gaseous Si3Cl8 (name: octachlorotrisilane) was studied in binary-encounter-Bethe (BEB) theory on Hartree-Fock orbitals with an ωB97M-V threshold (remark: not checked against measurements), where its total electron-impact ionization cross section at 70 eV equals 30.3 Å², its total electron-impact ionization cross section at 100 eV equals 29.2 Å², its total electron-impact ionization cross section at 200 eV equals 22.6 Å², its total electron-impact ionization cross section at 500 eV equals 13.0 Å² and its total electron-impact ionization cross section at 1000 eV equals 7.77 Å². gaseous BCpCl2 (name: dichloro(cyclopentadienyl)borane) was studied in binary-encounter-Bethe (BEB) theory on Hartree-Fock orbitals with an ωB97M-V threshold (remark: not checked against measurements), where its total electron-impact ionization cross section at 70 eV equals 18.1 Å², its total electron-impact ionization cross section at 100 eV equals 17.6 Å², its total electron-impact ionization cross section at 200 eV equals 13.8 Å², its total electron-impact ionization cross section at 500 eV equals 8.04 Å² and its total electron-impact ionization cross section at 1000 eV equals 4.86 Å². Within binary-encounter-Bethe (BEB) theory on Hartree-Fock orbitals with an ωB97M-V threshold, gaseous SnCl2(OMe2) (name: dichloro(dimethyl ether)tin) (remark: not checked against measurements) is found to have a total electron-impact ionization cross section at 70 eV of 17.1 Å², a total electron-impact ionization cross section at 100 eV of 16.4 Å², a total electron-impact ionization cross section at 200 eV of 12.8 Å², a total electron-impact ionization cross section at 500 eV of 7.38 Å² and a total electron-impact ionization cross section at 1000 eV of 4.45 Å². gaseous Cu(OMe)2 (name: dimethoxocopper) was studied in binary-encounter-Bethe (BEB) theory on Hartree-Fock orbitals with an ωB97M-V threshold (remark: not checked against measurements; its ionization threshold is unsure; Hartree-Fock's electronic state may differ from DFT's), where its total electron-impact ionization cross section at 70 eV equals 11.3 Å², its total electron-impact ionization cross section at 100 eV equals 11.5 Å², its total electron-impact ionization cross section at 200 eV equals 9.88 Å², its total electron-impact ionization cross section at 500 eV equals 6.30 Å² and its total electron-impact ionization cross section at 1000 eV equals 3.98 Å². Within binary-encounter-Bethe (BEB) theory on Hartree-Fock orbitals with an ωB97M-V threshold, gaseous Hmmp (name: 1-methoxy-2-methyl-2-propanol) (remark: not checked against measurements) is found to have a total electron-impact ionization cross section at 70 eV of 15.7 Å², a total electron-impact ionization cross section at 100 eV of 15.7 Å², a total electron-impact ionization cross section at 200 eV of 12.9 Å², a total electron-impact ionization cross section at 500 eV of 7.74 Å² and a total electron-impact ionization cross section at 1000 eV of 4.74 Å². gaseous AsI2 (name: arsenic diiodide) was studied in binary-encounter-Bethe (BEB) theory on Hartree-Fock orbitals with an ωB97M-V threshold (remark: not checked against measurements), where its total electron-impact ionization cross section at 70 eV equals 14.1 Å², its total electron-impact ionization cross section at 100 eV equals 12.7 Å², its total electron-impact ionization cross section at 200 eV equals 9.14 Å², its total electron-impact ionization cross section at 500 eV equals 4.96 Å² and its total electron-impact ionization cross section at 1000 eV equals 2.91 Å². Within binary-encounter-Bethe (BEB) theory on Hartree-Fock orbitals with an ωB97M-V threshold, gaseous Ni(OMe)2 (name: dimethoxonickel) (remark: not checked against measurements; its ionization threshold is unsure; Hartree-Fock's electronic state may differ from DFT's) is found to have a total electron-impact ionization cross section at 70 eV of 11.0 Å², a total electron-impact ionization cross section at 100 eV of 11.2 Å², a total electron-impact ionization cross section at 200 eV of 9.72 Å², a total electron-impact ionization cross section at 500 eV of 6.22 Å² and a total electron-impact ionization cross section at 1000 eV of 3.93 Å². Within binary-encounter-Bethe (BEB) theory on Hartree-Fock orbitals with an ωB97M-V threshold, gaseous Ga(SMe)3 (name: tris(methanethiolato)gallium) (remark: not checked against measurements) is found to have a total electron-impact ionization cross section at 70 eV of 22.5 Å², a total electron-impact ionization cross section at 100 eV of 21.4 Å², a total electron-impact ionization cross section at 200 eV of 16.5 Å², a total electron-impact ionization cross section at 500 eV of 9.61 Å² and a total electron-impact ionization cross section at 1000 eV of 5.84 Å². Within binary-encounter-Bethe (BEB) theory on Hartree-Fock orbitals with an ωB97M-V threshold, gaseous Al(OEt) (name: ethoxoaluminium) (remark: not checked against measurements) is found to have a total electron-impact ionization cross section at 70 eV of 9.99 Å², a total electron-impact ionization cross section at 100 eV of 9.60 Å², a total electron-impact ionization cross section at 200 eV of 7.52 Å², a total electron-impact ionization cross section at 500 eV of 4.38 Å² and a total electron-impact ionization cross section at 1000 eV of 2.65 Å². gaseous GeBr2I2 (name: dibromodiiodogermane) was studied in binary-encounter-Bethe (BEB) theory on Hartree-Fock orbitals with an ωB97M-V threshold (remark: not checked against measurements), where its total electron-impact ionization cross section at 70 eV equals 20.1 Å², its total electron-impact ionization cross section at 100 eV equals 18.6 Å², its total electron-impact ionization cross section at 200 eV equals 13.6 Å², its total electron-impact ionization cross section at 500 eV equals 7.50 Å² and its total electron-impact ionization cross section at 1000 eV equals 4.43 Å². Within binary-encounter-Bethe (BEB) theory on Hartree-Fock orbitals with an ωB97M-V threshold, gaseous GeMe3(dmae) (name: (2-dimethylaminoethoxy)trimethylgermane) (remark: not checked against measurements) is found to have a total electron-impact ionization cross section at 70 eV of 25.9 Å², a total electron-impact ionization cross section at 100 eV of 25.4 Å², a total electron-impact ionization cross section at 200 eV of 20.3 Å², a total electron-impact ionization cross section at 500 eV of 11.9 Å² and a total electron-impact ionization cross section at 1000 eV of 7.21 Å². Within binary-encounter-Bethe (BEB) theory on Hartree-Fock orbitals with an ωB97M-V threshold, gaseous Rh(O2CH) (name: (formato)rhodium) (remark: not checked against measurements; Hartree-Fock's electronic state may differ from DFT's) is found to have a total electron-impact ionization cross section at 70 eV of 10.3 Å², a total electron-impact ionization cross section at 100 eV of 10.4 Å², a total electron-impact ionization cross section at 200 eV of 8.89 Å², a total electron-impact ionization cross section at 500 eV of 5.55 Å² and a total electron-impact ionization cross section at 1000 eV of 3.45 Å². Within binary-encounter-Bethe (BEB) theory on Hartree-Fock orbitals with an ωB97M-V threshold, gaseous CrS2 (name: chromium disulfide) (remark: not checked against measurements; its ionization threshold is unsure; Hartree-Fock's electronic state may differ from DFT's; spin-contaminated) is found to have a total electron-impact ionization cross section at 70 eV of 10.7 Å², a total electron-impact ionization cross section at 100 eV of 10.2 Å², a total electron-impact ionization cross section at 200 eV of 7.92 Å², a total electron-impact ionization cross section at 500 eV of 4.64 Å² and a total electron-impact ionization cross section at 1000 eV of 2.82 Å². gaseous SnMe3Et (name: ethyltrimethyltin) was studied in binary-encounter-Bethe (BEB) theory on Hartree-Fock orbitals with an ωB97M-V threshold (remark: not checked against measurements), where its total electron-impact ionization cross section at 70 eV equals 18.6 Å², its total electron-impact ionization cross section at 100 eV equals 17.8 Å², its total electron-impact ionization cross section at 200 eV equals 13.8 Å², its total electron-impact ionization cross section at 500 eV equals 7.90 Å² and its total electron-impact ionization cross section at 1000 eV equals 4.74 Å². Within binary-encounter-Bethe (BEB) theory on Hartree-Fock orbitals with an ωB97M-V threshold, gaseous NiI2 (name: nickel diiodide) (remark: not checked against measurements; Hartree-Fock's electronic state may differ from DFT's) is found to have a total electron-impact ionization cross section at 70 eV of 12.9 Å², a total electron-impact ionization cross section at 100 eV of 11.9 Å², a total electron-impact ionization cross section at 200 eV of 8.97 Å², a total electron-impact ionization cross section at 500 eV of 5.21 Å² and a total electron-impact ionization cross section at 1000 eV of 3.18 Å². gaseous Ga(NHMe)3 (name: tris(methylamido)gallium) was studied in binary-encounter-Bethe (BEB) theory on Hartree-Fock orbitals with an ωB97M-V threshold (remark: not checked against measurements), where its total electron-impact ionization cross section at 70 eV equals 18.5 Å², its total electron-impact ionization cross section at 100 eV equals 18.2 Å², its total electron-impact ionization cross section at 200 eV equals 14.8 Å², its total electron-impact ionization cross section at 500 eV equals 8.97 Å² and its total electron-impact ionization cross section at 1000 eV equals 5.55 Å². Within binary-encounter-Bethe (BEB) theory on Hartree-Fock orbitals with an ωB97M-V threshold, gaseous CdS (name: cadmium monosulfide) (remark: not checked against measurements) is found to have a total electron-impact ionization cross section at 70 eV of 9.79 Å², a total electron-impact ionization cross section at 100 eV of 9.09 Å², a total electron-impact ionization cross section at 200 eV of 6.94 Å², a total electron-impact ionization cross section at 500 eV of 4.05 Å² and a total electron-impact ionization cross section at 1000 eV of 2.47 Å². gaseous PtI3 (name: platinum triiodide) was studied in binary-encounter-Bethe (BEB) theory on Hartree-Fock orbitals with an ωB97M-V threshold (remark: not checked against measurements; Hartree-Fock's electronic state may differ from DFT's), where its total electron-impact ionization cross section at 70 eV equals 19.5 Å², its total electron-impact ionization cross section at 100 eV equals 18.2 Å², its total electron-impact ionization cross section at 200 eV equals 13.7 Å², its total electron-impact ionization cross section at 500 eV equals 7.78 Å² and its total electron-impact ionization cross section at 1000 eV equals 4.65 Å². gaseous YOBr (name: bromooxoyttrium) was studied in binary-encounter-Bethe (BEB) theory on Hartree-Fock orbitals with an ωB97M-V threshold (remark: not checked against measurements; Hartree-Fock's electronic state may differ from DFT's), where its total electron-impact ionization cross section at 70 eV equals 10.5 Å², its total electron-impact ionization cross section at 100 eV equals 10.1 Å², its total electron-impact ionization cross section at 200 eV equals 7.92 Å², its total electron-impact ionization cross section at 500 eV equals 4.61 Å² and its total electron-impact ionization cross section at 1000 eV equals 2.78 Å². gaseous [LiI]2 (name: lithium iodide dimer) was studied in binary-encounter-Bethe (BEB) theory on Hartree-Fock orbitals with an ωB97M-V threshold (remark: not checked against measurements), where its total electron-impact ionization cross section at 70 eV equals 14.1 Å², its total electron-impact ionization cross section at 100 eV equals 12.6 Å², its total electron-impact ionization cross section at 200 eV equals 8.93 Å², its total electron-impact ionization cross section at 500 eV equals 4.83 Å² and its total electron-impact ionization cross section at 1000 eV equals 2.83 Å². gaseous TeOBr (name: bromooxotellurium) was studied in binary-encounter-Bethe (BEB) theory on Hartree-Fock orbitals with an ωB97M-V threshold (remark: not checked against measurements), where its total electron-impact ionization cross section at 70 eV equals 9.39 Å², its total electron-impact ionization cross section at 100 eV equals 8.93 Å², its total electron-impact ionization cross section at 200 eV equals 6.86 Å², its total electron-impact ionization cross section at 500 eV equals 3.93 Å² and its total electron-impact ionization cross section at 1000 eV equals 2.36 Å². gaseous SnH3(SH) (name: trihydrido(sulfanyl)tin) was studied in binary-encounter-Bethe (BEB) theory on Hartree-Fock orbitals with an ωB97M-V threshold (remark: not checked against measurements), where its total electron-impact ionization cross section at 70 eV equals 9.15 Å², its total electron-impact ionization cross section at 100 eV equals 8.43 Å², its total electron-impact ionization cross section at 200 eV equals 6.16 Å², its total electron-impact ionization cross section at 500 eV equals 3.39 Å² and its total electron-impact ionization cross section at 1000 eV equals 2.00 Å². Within binary-encounter-Bethe (BEB) theory on Hartree-Fock orbitals with an ωB97M-V threshold, gaseous Ir(SiH3)(CO)3 (name: tricarbonyl(silyl)iridium) (remark: not checked against measurements; Hartree-Fock's electronic state may differ from DFT's) is found to have a total electron-impact ionization cross section at 70 eV of 17.1 Å², a total electron-impact ionization cross section at 100 eV of 17.0 Å², a total electron-impact ionization cross section at 200 eV of 14.0 Å², a total electron-impact ionization cross section at 500 eV of 8.47 Å² and a total electron-impact ionization cross section at 1000 eV of 5.21 Å². gaseous Ni(NH2)2 (name: diamidonickel) was studied in binary-encounter-Bethe (BEB) theory on Hartree-Fock orbitals with an ωB97M-V threshold (remark: not checked against measurements; its ionization threshold is unsure; Hartree-Fock's electronic state may differ from DFT's), where its total electron-impact ionization cross section at 70 eV equals 8.10 Å², its total electron-impact ionization cross section at 100 eV equals 8.14 Å², its total electron-impact ionization cross section at 200 eV equals 6.95 Å², its total electron-impact ionization cross section at 500 eV equals 4.45 Å² and its total electron-impact ionization cross section at 1000 eV equals 2.82 Å². gaseous MoCl5(NHMe2) (name: pentachloro(dimethylamine)molybdenum) was studied in binary-encounter-Bethe (BEB) theory on Hartree-Fock orbitals with an ωB97M-V threshold (remark: not checked against measurements; its ionization threshold is unsure; Hartree-Fock's electronic state may differ from DFT's), where its total electron-impact ionization cross section at 70 eV equals 26.4 Å², its total electron-impact ionization cross section at 100 eV equals 25.7 Å², its total electron-impact ionization cross section at 200 eV equals 20.3 Å², its total electron-impact ionization cross section at 500 eV equals 11.9 Å² and its total electron-impact ionization cross section at 1000 eV equals 7.18 Å². gaseous InMe2I (name: iododimethylindium) was studied in binary-encounter-Bethe (BEB) theory on Hartree-Fock orbitals with an ωB97M-V threshold (remark: not checked against measurements), where its total electron-impact ionization cross section at 70 eV equals 15.3 Å², its total electron-impact ionization cross section at 100 eV equals 14.5 Å², its total electron-impact ionization cross section at 200 eV equals 11.2 Å², its total electron-impact ionization cross section at 500 eV equals 6.52 Å² and its total electron-impact ionization cross section at 1000 eV equals 3.96 Å². gaseous InH3(NH3) (name: amminetrihydridoindium) was studied in binary-encounter-Bethe (BEB) theory on Hartree-Fock orbitals with an ωB97M-V threshold (remark: not checked against measurements), where its total electron-impact ionization cross section at 70 eV equals 8.63 Å², its total electron-impact ionization cross section at 100 eV equals 8.34 Å², its total electron-impact ionization cross section at 200 eV equals 6.70 Å², its total electron-impact ionization cross section at 500 eV equals 4.06 Å² and its total electron-impact ionization cross section at 1000 eV equals 2.51 Å². gaseous GaCl2 (name: gallium dichloride) was studied in binary-encounter-Bethe (BEB) theory on Hartree-Fock orbitals with an ωB97M-V threshold (remark: not checked against measurements), where its total electron-impact ionization cross section at 70 eV equals 9.04 Å², its total electron-impact ionization cross section at 100 eV equals 8.71 Å², its total electron-impact ionization cross section at 200 eV equals 6.89 Å², its total electron-impact ionization cross section at 500 eV equals 4.14 Å² and its total electron-impact ionization cross section at 1000 eV equals 2.57 Å². Within binary-encounter-Bethe (BEB) theory on Hartree-Fock orbitals with an ωB97M-V threshold, gaseous AlMe3(py) (name: trimethyl(pyridine)aluminium) (remark: not checked against measurements) is found to have a total electron-impact ionization cross section at 70 eV of 24.0 Å², a total electron-impact ionization cross section at 100 eV of 23.2 Å², a total electron-impact ionization cross section at 200 eV of 18.2 Å², a total electron-impact ionization cross section at 500 eV of 10.6 Å² and a total electron-impact ionization cross section at 1000 eV of 6.40 Å². Within binary-encounter-Bethe (BEB) theory on Hartree-Fock orbitals with an ωB97M-V threshold, gaseous PH2(NHtBu) (name: (tert-butylamino)phosphine) (remark: not checked against measurements) is found to have a total electron-impact ionization cross section at 70 eV of 16.9 Å², a total electron-impact ionization cross section at 100 eV of 16.3 Å², a total electron-impact ionization cross section at 200 eV of 12.8 Å², a total electron-impact ionization cross section at 500 eV of 7.43 Å² and a total electron-impact ionization cross section at 1000 eV of 4.48 Å². gaseous AsCl2(NEt2) (name: dichloro(diethylamino)arsine) was studied in binary-encounter-Bethe (BEB) theory on Hartree-Fock orbitals with an ωB97M-V threshold (remark: not checked against measurements), where its total electron-impact ionization cross section at 70 eV equals 21.9 Å², its total electron-impact ionization cross section at 100 eV equals 21.3 Å², its total electron-impact ionization cross section at 200 eV equals 16.7 Å², its total electron-impact ionization cross section at 500 eV equals 9.68 Å² and its total electron-impact ionization cross section at 1000 eV equals 5.83 Å². Within binary-encounter-Bethe (BEB) theory on Hartree-Fock orbitals with an ωB97M-V threshold, gaseous TiCl2I (name: dichloroiodotitanium) (remark: not checked against measurements; its ionization threshold is unsure; Hartree-Fock's electronic state may differ from DFT's) is found to have a total electron-impact ionization cross section at 70 eV of 14.2 Å², a total electron-impact ionization cross section at 100 eV of 13.4 Å², a total electron-impact ionization cross section at 200 eV of 10.2 Å², a total electron-impact ionization cross section at 500 eV of 5.86 Å² and a total electron-impact ionization cross section at 1000 eV of 3.51 Å².